{"compound": "gaseous WBr⁻", "system": "quintet, anion of: tungsten monobromide", "method": "PBE0-D3(BJ)//ωB97X-D3(BJ)", "remark": "a ground state's spin is unsure", "ΔE_elec (septet minus quintet) [eV]": 0.00}
{"compound": "gaseous Mo(OMe)⁻", "system": "quintet, anion of: methoxomolybdenum", "method": "ωB97M-V//ωB97X-D3(BJ)", "ΔE_elec (septet minus quintet) [eV]": 0.31}
{"compound": "gaseous Mo(NMe2)⁻", "system": "quintet, anion of: (dimethylamido)molybdenum", "method": "r²SCAN-D4//ωB97X-D3(BJ)", "ΔE_elec (septet minus quintet) [eV]": 0.03}
{"compound": "gaseous MnI2⁺", "system": "quintet, cation of: manganese diiodide", "method": "PBE0-D3(BJ)//ωB97X-D3(BJ)", "ΔE_elec (septet minus quintet) [eV]": 0.18}
{"compound": "gaseous Mo(acac)⁻", "system": "quintet, anion of: (acetylacetonato)molybdenum", "method": "ωB97M-V//ωB97X-D3(BJ)", "remark": "a ground state's spin is unsure; spin-contaminated", "ΔE_elec (septet minus quintet) [eV]": -0.02}
{"compound": "gaseous MnCp(OH)⁻", "system": "quintet, anion of: (cyclopentadienyl)(hydroxo)manganese", "method": "B2GP-PLYP-D3(BJ)//ωB97X-D3(BJ)", "remark": "spin-contaminated", "ΔE_elec (septet minus quintet) [eV]": 0.16}
{"compound": "gaseous MnS⁺", "system": "quintet, cation of: manganese monosulfide", "method": "B2GP-PLYP-D3(BJ)//ωB97X-D3(BJ)", "ΔE_elec (septet minus quintet) [eV]": 0.27}